Computed values

Calculations on O-deficient, N-doped tetragonal Hf<sub>0.5</sub>Zr<sub>0.5</sub>O<sub>2</sub> (P42/nmc) with 3.12% N on anion sites and 1.56% compensating vacancies on O sites (epitaxially strained to the (111) plane of the polar phase at 0% biaxial strain, in its own lowest-energy orientation, single Hf<sub>16</sub>Zr<sub>16</sub>O<sub>61</sub>N<sub>2</sub> SQS) with r²SCAN (remark: not checked against measurements; the tetragonal cell has distorted in this method) yield a shortest pseudocubic lattice parameter of 5.091 Å, an intermediate pseudo-cubic cell parameter of 5.109 Å and a longest edge of the pseudocubic cell of 5.196 Å.
With LDA, we obtain for polar orthorhombic (Pca21) HfO2 with Y on 6.25% of the cation sites and compensating vacancies on 1.56% of the O sites (clamped to the polar phase's (111) plane at -3% biaxial strain, in its own lowest orientation, one quasi-random Hf30Y2O63 cell) (remark: not checked against measurements) a shortest pseudocubic lattice parameter of 4.965 Å, an intermediate pseudo-cubic cell parameter of 4.998 Å and a longest edge of the pseudocubic cell of 5.125 Å.